Simulation summary

SnSi3S8 (space group P-4, tetragonal) by PET-OMAD-S (machine-learned potential) -> bulk modulus 21 GPa
Ti3V3C5N (space group P4/mmm) by MACE-MPA-0 (machine-learned potential) -> bulk modulus 299 GPa
Ti3V2CrN6 (space group C2/m) by DFT-PBEsol -> bulk modulus 309 GPa
WRuCoIr (space group Pmmm) by DFT-PBEsol -> bulk modulus 343 GPa
Mg2Cd4ZnSe7 (space group R3m, rhombohedral) by DFT-PBEsol -> bulk modulus 52 GPa
Be2Zn5S4Se3 (space group R3m) by PET-OMAD-S (machine-learned potential) -> bulk modulus 74 GPa
HfZr4 (space group I4/m, tetragonal) by PET-OMat-S (machine-learned potential) -> bulk modulus 85 GPa
LuScAsTe (space group R3m, rhombohedral) by DFT-PBEsol -> bulk modulus 79 GPa